When Be4Se3S [P-43m] ((111) biaxial strain, ε∥ = -3%, ε⊥ = 0) is calculated with PET-OMat-S (machine-learned potential), the lowest ω_opt(Γ) (< 0 if imaginary) is 138.7 cm^-1.

We ran SevenNet-l3i5 (machine-learned potential) on Cd2SnSe2Te [P-3m1] and found that its lowest ω_opt(Γ) (< 0 if imaginary) is -40.59 cm^-1.

When InGa3TeSe3 [P3m1] is calculated with MACE-MPA-0+D3(BJ) (machine-learned potential), the lowest ω_opt(Γ) (< 0 if imaginary) is 21.33 cm^-1.

We ran MACE-MPA-0+D3(BJ) (machine-learned potential) on AgCuCl2 [P3m1] (+3.6% biaxial strain in the (0001) plane) and found that its lowest ω_opt(Γ) (< 0 if imaginary) is 20.62 cm^-1.

We ran PET-OMat-S (machine-learned potential) on TaNbMo2P4 [Pmm2] and found that its lowest ω_opt(Γ) (< 0 if imaginary) is 80.51 cm^-1.

When PtNbS2Se2 [Imm2] is calculated with MACE-MPA-0 (machine-learned potential), the lowest ω_opt(Γ) (< 0 if imaginary) is 48.68 cm^-1.

When lanthanum yttrium oxide [P3m1] (P = 20 GPa) is calculated with PBEsol, the lowest ω_opt(Γ) (< 0 if imaginary) is 145.9 cm^-1 and the mean clamped-ion dielectric constant is 4.915.

When tungsten trisulfide [Pm-3m] is calculated with PET-OMAD-S (machine-learned potential), the lowest ω_opt(Γ) (< 0 if imaginary) is 34.94 cm^-1.

We ran PBE on wurtzite indium phosphide and found that its lowest ω_opt(Γ) (< 0 if imaginary) is 53.67 cm^-1.

We ran SevenNet-l3i5 (machine-learned potential) on GaInS2 [P4/mmm] and found that its lowest ω_opt(Γ) (< 0 if imaginary) is 63.09 cm^-1.

We ran LDA on WS2 [P63/mmc] (-1% biaxial strain in the (0001) plane) and found that its lowest ω_opt(Γ) (< 0 if imaginary) is 32.82 cm^-1.

When γ-titanium aluminide (P = 3 GPa) is calculated with PBEsol, the lowest ω_opt(Γ) (< 0 if imaginary) is 281.5 cm^-1.

We ran r2SCAN on MoSi2-type CuHf2 [I4/mmm] (-1.6% isotropic strain within the (001) plane) (remark: doubtful: differences from other cells or methods may come from unequal k-meshes, smearings or other settings) and found that its lowest ω_opt(Γ) (< 0 if imaginary) is 126.4 cm^-1.

We ran PET-OMat-S (machine-learned potential) on SnMg3S2Te2 [P4/mmm] and found that its lowest ω_opt(Γ) (< 0 if imaginary) is -106.1 cm^-1.

When AgCoO2 [R-3m] (+1.5% shear strain between [0001] and [11-20]) is calculated with PBEsol, the lowest ω_opt(Γ) (< 0 if imaginary) is 89.53 cm^-1.

We ran MACE-MPA-0 (machine-learned potential) on Sn2PbBaO6 [I-42m] and found that its lowest ω_opt(Γ) (< 0 if imaginary) is -82.13 cm^-1.

When indium monotelluride [R3m] is calculated with PET-MAD-S 1.6+D3(BJ) (machine-learned potential), the lowest ω_opt(Γ) (< 0 if imaginary) is 33.16 cm^-1.

When Mg2SSe [P4/mmm] (+1.5% [110] uniaxial strain) is calculated with r2SCAN, the lowest ω_opt(Γ) (< 0 if imaginary) is 94.30 cm^-1.

We ran PBEsol on calcite-type zinc carbonate and found that its lowest ω_opt(Γ) (< 0 if imaginary) is 146.0 cm^-1, its mean clamped-ion dielectric constant is 3.513, its static refractive index n(0) averaged over directions is 1.874 and its double refraction (ne − no) is -0.252. Experimentally, ZnCO3 (R-3c) has a refractive index of 1.7 and a size of the birefringence of 0.23 (smithsonite, at 589 nm).

We ran PBE on aluminum nitride [P63/mmc] (NiAs-type before relaxation) (remark: doubtful) and found that its lowest ω_opt(Γ) (< 0 if imaginary) is 183.1 cm^-1.

We ran r2SCAN on titanium nitride (+1% strain along [001], no Poisson relaxation) and found that its lowest ω_opt(Γ) (< 0 if imaginary) is 490.4 cm^-1.

When CoNi2Cu4 [Imm2] is calculated with EAM (force field), the lowest ω_opt(Γ) (< 0 if imaginary) is 72.53 cm^-1.

We ran SevenNet-l3i5 (machine-learned potential) on ZrAl2SrO6 [R32] and found that its lowest ω_opt(Γ) (< 0 if imaginary) is -212.6 cm^-1.

When SnGeO4 [Cmmm] ((001) biaxial strain, ε∥ = +1%, ε⊥ = 0) is calculated with PBEsol, the lowest ω_opt(Γ) (< 0 if imaginary) is 127.0 cm^-1.

We ran PBEsol on InSc5N6 [C2/m] and found that its lowest ω_opt(Γ) (< 0 if imaginary) is 124.9 cm^-1.

When lithium arsenide [P6/mmm] is calculated with PBE (remark: doubtful), the lowest ω_opt(Γ) (< 0 if imaginary) is 79.59 cm^-1, the mean clamped-ion dielectric constant is 5.478 and the static refractive index n(0) averaged over directions is 2.341. Experiment gives Li3As (P63/mmc) a refractive index of 2.28 (at 589 nm, only one index listed).

We ran GFN1-xTB (tight binding) on PbSi3C2Ge2 [P3m1] and found that its lowest ω_opt(Γ) (< 0 if imaginary) is 24.98 cm^-1.

When monoclinic AlNbO4 [C2/m] is calculated with SevenNet-l3i5 (machine-learned potential), the lowest ω_opt(Γ) (< 0 if imaginary) is 111.0 cm^-1.

We ran r2SCAN on AlGaSc3N5 [Cm] and found that its lowest ω_opt(Γ) (< 0 if imaginary) is 76.34 cm^-1, its mean clamped-ion dielectric constant is 8.029 and its static refractive index n(0) averaged over directions is 2.833.

We ran SevenNet-0 (machine-learned potential) on Pb3CaSr2O9 [Cmmm] and found that its lowest ω_opt(Γ) (< 0 if imaginary) is -176.2 cm^-1.

When P2Se5 [Fdd2] is calculated with MACE-MPA-0 (machine-learned potential), the lowest ω_opt(Γ) (< 0 if imaginary) is -25.09 cm^-1.

When Sc2ZnSnO6 [P-6m2] is calculated with rigid-ion Morse (force field), the lowest ω_opt(Γ) (< 0 if imaginary) is 65.79 cm^-1.